DFT results

| Formula | Space group | Method | Hyperbolic bandwidth [eV] | Average interband contribution to Im(ε) in the 800–2500 nm range |
|---|---|---|---|---|
| Mg6Ag10In | P-31m | r2SCAN | 0.00 | 36 |